Calculated properties

optB88-vdW predicts that substitutional Nb on the Zr site (site 2 of 2) in Zr₃HfO₈ in Pmm2 (sublattice concentration 1/6) has a total spin magnetic moment of the cell of 0.999 μ_B and a largest on-site spin moment of 0.796 μ_B.

PET-OMAD-S (machine-learned potential) predicts that Si₄GeC₃ in P4̄3m has a Voigt–Reuss–Hill shear modulus of 104.8 GPa, an aggregate Young's modulus Y (VRH) of 257.8 GPa, an excess enthalpy over a mechanical mixture of F4̄3m SiGe and F4̄3m SiC of 367.8 meV per atom, a polycrystalline Poisson's ratio ν (Hill average) of 0.229, an estimated Vickers hardness (empirical correlation) of 15.83 GPa and a longitudinal wave velocity of the polycrystalline aggregate of 9.072 km s⁻¹.